Simulation summary

According to PBEsol, Cd<sub>3</sub>Te<sub>5</sub>Zn<sub>2</sub> (space group R3m) ([11-20] axis strained uniaxially by -1.5%) has a strain energy of 1.055 meV atom⁻¹ and a uniaxial stress σ (positive in tension) of -0.715 GPa.